Q: What does r²SCAN give for a Zn atom (bonded to 3 O; 3.21 Å from the defect) at interstitial H (charge +1; as a hydroxyl; nearest metals Zn at 2.4 Å, Ga at 2.6 Å, Ga at 2.6 Å, In at 3.1 Å and Zn at 3.2 Å) in amorphous InGaZnO₄ with a low mass density of 5.53 g cm⁻³ (remark: such values missed their lab check; a learned potential made the glass; the sign means little, as η is near 1)?
A: The zinc-67 quadrupolar coupling C_Q is 47.8 MHz and the electric-field-gradient (EFG) asymmetry η is 0.98.